DFT results

r²SCAN run on LaCeGe4 [I-4m2, tetragonal] finished: average La Bader charge = 1.48 e, average Ce Bader charge = 1.46 e, average Ge Bader charge = -0.73 e
r2SCAN+rVV10 run on KAcTe2 [R-3m, rhombohedral] finished: average K Bader charge = 0.80 e, average Ac Bader charge = 1.92 e, average Te Bader charge = -1.36 e
r2SCAN+rVV10 run on C16H14CuO6 [P21/c, monoclinic] finished: average Cu Bader charge = 1.28 e, average H Bader charge = 0.15 e, average C Bader charge = 0.24 e, average O Bader charge = -1.21 e
r2SCAN+rVV10 run on La6AsSe2S3 [C2/m, monoclinic] finished: average La Bader charge = 1.58 e, average As Bader charge = -1.79 e, average Se Bader charge = -1.47 e, average S Bader charge = -1.58 e
r²SCAN run on NaLiO [P4/nmm, tetragonal] finished: average Na Bader charge = 0.83 e, average Li Bader charge = 0.86 e, average O Bader charge = -1.69 e
r2SCAN+rVV10 run on SrZn2Br6 [C2/c] finished: average Sr Bader charge = 1.60 e, average Zn Bader charge = 1.04 e, average Br Bader charge = -0.61 e
r²SCAN run on Sc2NiSi [P21/m, monoclinic] finished: average Sc Bader charge = 1.52 e, average Ni Bader charge = -1.48 e, average Si Bader charge = -1.57 e
r²SCAN run on ScCoCu [Imma, orthorhombic] finished: average Sc Bader charge = 1.49 e, average Co Bader charge = -0.76 e, average Cu Bader charge = -0.73 e
r2SCAN+rVV10 run on LaYCl6 [R-3, rhombohedral] finished: average La Bader charge = 2.16 e, average Y Bader charge = 2.20 e, average Cl Bader charge = -0.73 e
r²SCAN run on WO3 [Pnma, orthorhombic] finished: average W Bader charge = 3.25 e, average O Bader charge = -1.08 e
r²SCAN run on Zr6Co2Ru [Immm] finished: average Zr Bader charge = 1.01 e, average Co Bader charge = -1.80 e, average Ru Bader charge = -2.46 e
r²SCAN run on K7PbBi2B15O30 [R32, rhombohedral] finished: average K Bader charge = 0.89 e, average Pb Bader charge = 1.50 e, average Bi Bader charge = 2.08 e, average B Bader charge = 2.41 e, average O Bader charge = -1.60 e
r²SCAN run on Cu2HgSnSe3S [Cm] finished: average Cu Bader charge = 0.46 e, average Hg Bader charge = 0.44 e, average Sn Bader charge = 1.27 e, average Se Bader charge = -0.62 e, average S Bader charge = -0.79 e
r²SCAN run on MnFe4Ru [F-43m, cubic] finished: average Mn Bader charge = 0.68 e, average Fe Bader charge = -0.01 e, average Ru Bader charge = -0.63 e
r²SCAN run on Hf3NiAu2Al3 [P-62m, hexagonal] finished: average Hf Bader charge = 1.68 e, average Ni Bader charge = -3.07 e, average Au Bader charge = -2.99 e, average Al Bader charge = 1.33 e
r²SCAN run on Ca3Ga3Al2 [Cmcm, orthorhombic] finished: average Ca Bader charge = 1.33 e, average Ga Bader charge = -1.64 e, average Al Bader charge = 0.47 e
r²SCAN run on Yb3Pd4Ge4 [Immm] finished: average Yb Bader charge = 1.47 e, average Pd Bader charge = -0.64 e, average Ge Bader charge = -0.46 e
r²SCAN run on CoPdZn2 [P4/mmm] finished: average Co Bader charge = -0.04 e, average Pd Bader charge = -0.48 e, average Zn Bader charge = 0.26 e
r²SCAN run on Pd6Sb2Se [P-62m, hexagonal] finished: average Pd Bader charge = -0.13 e, average Sb Bader charge = 0.52 e, average Se Bader charge = -0.24 e
r²SCAN run on AgAuTe [F-43m, cubic] finished: average Ag Bader charge = 0.31 e, average Au Bader charge = -0.28 e, average Te Bader charge = -0.02 e
r²SCAN run on BaZn3F9 [P6/mmm, hexagonal] finished: average Ba Bader charge = 1.80 e, average Zn Bader charge = 1.63 e, average F Bader charge = -0.74 e
r²SCAN run on Cu6TiGeSe8 [F-43m, cubic] finished: average Cu Bader charge = 0.47 e, average Ti Bader charge = 1.66 e, average Ge Bader charge = 0.94 e, average Se Bader charge = -0.68 e
r2SCAN+rVV10 run on KRuH2Cl8 [P-1, triclinic] finished: average K Bader charge = 0.90 e, average Ru Bader charge = 1.58 e, average H Bader charge = 0.38 e, average Cl Bader charge = -0.40 e
r²SCAN run on ordered Hf0.5Ti0.5N [I41/amd, tetragonal] finished: average Hf Bader charge = 2.15 e, average Ti Bader charge = 1.74 e, average N Bader charge = -1.94 e